First-principles data

formula	symmetry	case	functional	calculated largest gap near EF [eV]	calculated highest occupied to lowest unoccupied eigenvalue gap [eV]	total spin magnetic moment of the cell [Bohr magnetons]	highest spin moment of any atom [Bohr magnetons]
SnSi3O8	Cmmm	N substituting for O (next to 2 Si and 1 Sn), 12.5% N	HSE06@PBE	3.016	2.180	1	0.269